compound  space group  system  method  result
monoclinic Ga1 K2 Li3 O4  #14  -  hybrid DFT (HSE06)  computed least direct gap 5.35 eV; computed band gap with spin-orbit coupling 5.35 eV
Pd2Au2Zn3  C2/m  -  DFT (r2SCAN)  formation energy -0.37 eV/atom
orthorhombic C10H11Cl4GaN2  #36  -  r²SCAN+rVV10  field gradient Vzz (Ga) 0.76 ×10²¹ V/m²; field gradient's asymmetry (Ga) 0.04; quadrupole coupling size (Ga) 3.16 MHz; highest NQR line (Ga) 1.58 MHz
trigonal Eu3 Nb2 O9 Zn1  #164  Mössbauer signal from 151Eu nuclei  DFT (r2SCAN)  mean isomer shift against EuF3 -13.9 mm/s
tetragonal Fe1 Mn1 O7 Sr3  #107  -  r²SCAN+U  net magnetic moment 0.33 μB/atom
trigonal silver hexafluoroarsenate  #163  -  DFT (r2SCAN)  bulk modulus 16 GPa
rhombohedral F30 Se1 Sr7 Y6  #148  -  r²SCAN shifted to the HSE06 gap  onset of direct absorption at 1 per μm 6.44 eV; computed onset above band gap 0.00 eV; onset of direct absorption at 10 per μm 6.44 eV; direct absorption at 589 nm 0.00 per μm; efficiency of an ideal solar cell 0.5 μm thick by direct absorption 0.0 %
Tl2CdP2O7  C2/c  -  DFT (r2SCAN)  mean Bader charge (Tl) 0.82 e; mean Bader charge (Cd) 1.49 e; mean Bader charge (P) 3.85 e; mean Bader charge (O) -1.55 e